{"formula": "Co(tmeda) adsorbed on Si-terminated CoSi2(111)", "case": "tmeda: tetramethylethylenediamine", "xc": "rev-vdW-DF2", "remark": "this method missed its lab check", "reaction energy to form it from solid cobalt and gaseous CH4, NH3 and H2 [eV]": 3.73}
{"formula": "atomic Cl adsorbed on bare Si(111), with adatoms and rest atoms (2×2)", "case": "at an adsorbate coverage of 0.65 per square nanometre", "xc": "r2SCAN+rVV10", "remark": "the gap nearly closes, so it's sensitive to the cell and method", "shortest interfacial Cl-Si bond, adsorbate Cl to substrate Si [angstrom]": 2.09}
{"formula": "TaN (tantalum nitride)", "sg": "P-6m2", "case": "WC structure, under uniaxial tensile stress along [10-10]", "xc": "r2SCAN meta-GGA", "true stress σ at a tensile strain of 15% [GPa]": 62.7, "true stress σ at a tensile strain of 17.5% [GPa]": 66.3, "true stress σ at a tensile strain of 20% [GPa]": 66.9, "true stress σ at a tensile strain of 22.5% [GPa]": 65.5}
{"formula": "bare AlN(10-10)", "case": "etch step *NH + HBr(g) → Br (on 1 Al) + *NH-H (HBr splitting its H-Br bond; once the site has reacted with 1 HBr), 0.93 nm² cell", "xc": "r2SCAN+rVV10", "change in outward dipole moment per cell from the initial surface to the adsorbed products [e Å]": -0.18}
{"formula": "amorphous In-Ga-Zn oxide (In:Ga:Zn = 4:2:3)", "case": "O atom (bonded to 1 In and 2 Ga; 2.95 Å from the defect) at interstitial H (charge -1; as H on metal; nearest metals In at 2.0 Å, In at 2.0 Å, In at 2.3 Å, Zn at 3.0 Å and Zn at 3.0 Å)", "xc": "r2SCAN meta-GGA", "remark": "not checked against measurements; a learned potential made the glass; usually not the lowest form at this charge; includes a lasting rearrangement of the glass; without the cell's charged background, about 0.2 eV higher per unit of positive charge; with the core hole its sign may differ", "initial-state O 1s core-level shift (CLS) from the mean O binding energy in the defect-free film [eV]": 0.19, "initial-state contribution to the O 1s binding energy shift, referenced to the same atom with no defect present [eV]": -0.14}
{"formula": "NHNH adsorbed on Mo(321)", "xc": "RPBE//rev-vdW-DF2", "remark": "the same calculation in rev-vdW-DF2 missed its lab check on binding energies", "ΔG_ads (harmonic approximation, 200 °C, 10 Pa) [eV]": -1.38, "ΔG_ads (harmonic approximation, 300 °C, 10 Pa) [eV]": -1.12, "ΔG_ads (harmonic approximation, 400 °C, 10 Pa) [eV]": -0.86}
{"formula": "perovskite-type SrTiO3", "case": "(111) film clamped to the lattice of LaNiO3, space group C2/m, pseudocubic axes a ≤ b ≤ c", "xc": "DFT (PBEsol)", "remark": "the same calculation in PBEsol on the r2SCAN+rVV10 structure missed its lab check", "a-axis high-frequency permittivity ε∞": 6.26, "b-axis optical permittivity": 6.35, "high-frequency dielectric constant along c": 6.35}
{"formula": "the reactant complex of the gas-phase reaction CH3CH2SH + Si(O)(OSiH3)2 → Si(OH)(OSiH3)2(SCH2CH3)", "case": "singlet; second reactant: a molecular model of a silanone, which is an Si=O; surface modeled: silica", "xc": "ωB97X-D3(BJ)", "r_H–S (bond cleaved in the reaction) [angstrom]": 1.34, "Mayer bond order (MBO) of the H–S bond cleaved during the reaction": 0.94, "H-O internuclear distance for the bond formed in going from reactants to products [angstrom]": 3.30, "Mayer bond order of the H–O bond formed in the reaction": 0.00, "Si-S internuclear distance for the bond formed in going from reactants to products [angstrom]": 2.35, "Mayer bond order of the Si–S bond formed in the reaction": 0.59}